Simulation summary

Hf₂Au₃In₃ (Amm2, no. 38)
functional: RPBE
computed bandgap: 0.00 eV

NiPd (P3̄m1, no. 164), uniaxially strained by -1.5% along [112̄0]
functional: PBE
cell volume per atom: 13.2 A^3/atom